Within r²SCAN, NiCoFe₄ [C2/m] (remark: metallic, and in good metals electrons carry most of the heat) is found to have a bulk over shear modulus of 2.68, a longitudinal sound speed of 5.85 km/s, a transverse sound speed of 2.92 km/s, a mean sound speed of 3.28 km/s, a Debye temperature of 432 K and a minimum lattice thermal conductivity of 1.3 W/(m K).
Within r²SCAN, Sr2In2Al [C2/m] (remark: metallic, and in good metals electrons carry most of the heat) is found to have a bulk over shear modulus of 1.52, a longitudinal sound speed of 3.87 km/s, a transverse sound speed of 2.29 km/s, a mean sound speed of 2.53 km/s, a Debye temperature of 241 K and a minimum lattice thermal conductivity of 0.48 W/(m K).
Within r²SCAN, Y₄SiPSe₂ [P2/m] (remark: metallic, and in good metals electrons carry most of the heat) is found to have a bulk over shear modulus of 1.47, a longitudinal sound speed of 5.53 km/s, a transverse sound speed of 3.30 km/s, a mean sound speed of 3.65 km/s, a Debye temperature of 376 K and a minimum lattice thermal conductivity of 0.81 W/(m K).
Ca₆N₃Br₂Cl [P-3m1] was studied in r²SCAN, where its bulk over shear modulus equals 1.51, its longitudinal sound speed equals 5.94 km/s, its transverse sound speed equals 3.52 km/s, its mean sound speed equals 3.90 km/s, its Debye temperature equals 429 K and its minimum lattice thermal conductivity equals 0.99 W/(m K).
Within r²SCAN, InZn₄Rh₅ [P4/mmm] (remark: metallic, and in good metals electrons carry most of the heat) is found to have a bulk over shear modulus of 2.27, a longitudinal sound speed of 5.34 km/s, a transverse sound speed of 2.81 km/s, a mean sound speed of 3.14 km/s, a Debye temperature of 389 K and a minimum lattice thermal conductivity of 1.1 W/(m K).
Within r²SCAN, Ga₂ZnSeS₃ [P1] is found to have a bulk over shear modulus of 1.62, a longitudinal sound speed of 4.67 km/s, a transverse sound speed of 2.72 km/s, a mean sound speed of 3.02 km/s, a Debye temperature of 322 K and a minimum lattice thermal conductivity of 0.72 W/(m K).
SnAg₂Ca₂ [C2/c] was studied in r²SCAN (remark: metallic, and in good metals electrons carry most of the heat), where its bulk over shear modulus equals 2.54, its longitudinal sound speed equals 3.74 km/s, its transverse sound speed equals 1.90 km/s, its mean sound speed equals 2.13 km/s, its Debye temperature equals 218 K and its minimum lattice thermal conductivity equals 0.49 W/(m K).
Within r²SCAN, Mo₄V₂Nb₅ [C2/m] (remark: metallic, and in good metals electrons carry most of the heat) is found to have a bulk over shear modulus of 4.18, a longitudinal sound speed of 5.55 km/s, a transverse sound speed of 2.36 km/s, a mean sound speed of 2.67 km/s, a Debye temperature of 314 K and a minimum lattice thermal conductivity of 0.89 W/(m K).